DFT results

* SrSbS2F (P-1), F vacancy, Wyck. 2i, x/a = 0.0, y/b = 0.25, z/c = 1.0: DD-RSH-CAM (1+/0) CTL above the VBM 2.41 eV, (1+/0) CTL below the CBM 0.04 eV
* CaSb10O10S6 (C2/c), S vacancy, site 8f at 0.2 0.48 0.97: r2SCAN with HSE06 band edges (remark: further charges may be stable; The perfect crystal gains by a distortion that a defect or a carrier set off in another calculation, so it is probably unstable at 0 K, and these numbers are for the undistorted form) (2+/0) CTL above the VBM 1.14 eV, (2+/0) CTL below the CBM 1.37 eV